[r2SCAN meta-GGA] mitrofanovite Pt3Te4 (space group R-3m, no. 166): density of states within about 0.4 eV of the Fermi level = 0.317 states/eV per atom